BLYP run on Mo2CSi [Pmn21] (remark: doubtful: it includes the strain energy of another functional's geometry) finished: formation energy = -0.01 eV per atom
HSE06 run on Nb2Mo [Cmcm] finished: formation energy = -0.11 eV per atom